Calculated properties

Formula & Space group & System & Theory & Remark & Result \\
\hline
IrCo$_{3}$ & R$\bar{3}$m, #166 & - & PW91 & - & density of states within about 0.2 eV of the Fermi energy 1.344 states/eV per atom; mean Fermi velocity ⟨v$_{F}$⟩ 2.771 10⁵ m/s; spin polarisation near the Fermi level -35.23 %; largest atomic spin magnetic moment 1.785 μB \\
FeB-type TiSi & Pnma & +2.25% biaxial strain in the (001) plane & optB88-vdW & - & density of states within about 0.2 eV of the Fermi energy 0.327 states/eV per atom \\
ordered Ta$_{0.5}$Nb$_{0.5}$Al$_{3}$ & P4/mmm, #123 & -0.5% biaxial strain in the (001) plane & TPSS & - & density of states within about 0.2 eV of the Fermi energy 0.128 states/eV per atom \\
LiAgB$_{2}$Si$_{2}$ & P$\bar{3}$m1, #164 & on the lattice of LiCuB2Si2 & LDA (VWN) & - & density of states within about 0.2 eV of the Fermi energy 0.139 states/eV per atom \\
HgIn & R$\bar{3}$m, #166 & - & r2SCAN+SOC & - & density of states within about 0.2 eV of the Fermi energy 0.418 states/eV per atom; mean Fermi velocity ⟨v$_{F}$⟩ 12.67 10⁵ m/s \\
Ti$_{4}$C$_{3}$N & Pm$\bar{3}$m, #221 & - & PBE & - & density of states within about 0.2 eV of the Fermi energy 0.217 states/eV per atom \\
La₂HgSnO₆ & No. 123 & - & PBEsol & doubtful & density of states within about 0.2 eV of the Fermi energy 0.260 states/eV per atom \\
Cu$_{2}$FeH$_{6}$ & Fm$\bar{3}$m, #225 & - & PBE & - & density of states within about 0.2 eV of the Fermi energy 0.492 states/eV per atom; spin polarisation near the Fermi level -66.40 %; C$_{11}$ 115.4 GPa; C$_{12}$ 87.40 GPa; C$_{44}$ -0.78 GPa; largest atomic spin magnetic moment 1.098 μB \\
Pb$_{3}$C$_{2}$Ge & P3m1, #156 & +4.5% uniaxial strain along [0001], other dimensions held & PW91 & - & density of states within about 0.2 eV of the Fermi energy 0.296 states/eV per atom \\
antiperovskite Fe$_{3}$ZnC & - & +1.6% biaxial strain in the (001) plane, other dimensions held & r2SCAN & - & density of states within about 0.2 eV of the Fermi energy 0.801 states/eV per atom; spin polarisation near the Fermi level -61.40 %; largest atomic spin magnetic moment 2.518 μB \\
PtGe$_{4}$ & P4/nbm, #125 & - & PBE & doubtful & density of states within about 0.2 eV of the Fermi energy 0.395 states/eV per atom \\
CrB-type VB & Cmcm & +1.5% biaxial strain in the (001) plane & PBEsol & - & density of states within about 0.2 eV of the Fermi energy 0.323 states/eV per atom; mean Fermi velocity ⟨v$_{F}$⟩ 3.775 10⁵ m/s \\
PdNi$_{3}$ & Fm$\bar{3}$m, #225 & at 6 GPa & PBEsol & - & density of states within about 0.2 eV of the Fermi energy 1.579 states/eV per atom; mean Fermi velocity ⟨v$_{F}$⟩ 2.447 10⁵ m/s; spin polarisation near the Fermi level -51.64 %; largest atomic spin magnetic moment 0.606 μB \\
WRuAl$_{3}$ & I4mm, #107 & - & PBE & - & density of states within about 0.2 eV of the Fermi energy 0.758 states/eV per atom \\
Ru2NbCN2 & Pm & on the lattice of Ta2NbCN2 & PBEsol & - & density of states within about 0.2 eV of the Fermi energy 0.732 states/eV per atom \\
YMoSi & P4/nmm & - & WC+SOC & - & density of states within about 0.2 eV of the Fermi energy 0.768 states/eV per atom \\